First-principles data

| crystal | symmetry | theory | calculated band gap Eg [eV] |
|---|---|---|---|
| AgPdP | F-43m | HSE12s | 0.00 |